Formula, Symmetry, Method, Result
Fe3CoAl4, No. 123, r²SCAN, shear modulus G 99 GPa; Young's modulus E 243 GPa
Th4Ni2C5, No. 10, r²SCAN, bulk modulus B 152 GPa